Calculated properties

r2SCAN shifted to the HSE06 gap run on ThCr2Si2-type Co2Se2Tl finished: calculated onset above band gap = 0.24 eV, onset of direct absorption at 10 per μm = 1.47 eV, direct absorption at 589 nm = 47 per μm, efficiency of an ideal solar cell 0.5 μm thick by direct absorption = 24.3 %
DFT (r2SCAN) run on Pd3Ti5 [P4/mmm] finished: elastic constant (C11) = 235 GPa, elastic constant (C12) = 75.3 GPa, elastic constant (C13) = 138 GPa, elastic constant (C33) = 196 GPa, elastic constant (C44) = 80.0 GPa, elastic constant (C66) = 45.2 GPa
DFT (r2SCAN) run on Au8Mg2Sb [C2/m] finished: reflectance (450 nm) = 67 %, reflectance (550 nm) = 73 %, reflectance (633 nm) = 74 %, reflectance (650 nm) = 75 %
DFT (r2SCAN) run on orthorhombic MnP [Pnma] finished: unscreened plasma energy of free electrons = 2.57 eV, lowest plasmon = 22.10 eV, sunlight absorbed by an opaque piece = 49 %, daylight through a 10 nm film = 24 %, mean interband ε2 from 800 to 2500 nm = 30